r2SCAN+U gives LiMoO2 (space group I41/amd) a net moment per magnetic atom with spins free to turn of 0.00 μB. r2SCAN+U+rVV10 gives CsMnI$_{3}$ (space group No. 194) a net moment per magnetic atom with spins free to turn of 0.00 μB. r2SCAN+U gives NaMoO$_{2}$ (space group No. 166) a net moment per magnetic atom with spins free to turn of 0.00 μB. r2SCAN+U predicts that Zn$_{2}$Fe$_{2}$O$_{5}$ (space group No. 194) has a net moment per magnetic atom with spins free to turn of 0.00 μB. r2SCAN meta-GGA gives Sr2CrOsO6 (space group R-3) a net moment per magnetic atom with spins free to turn of 0.00 μB.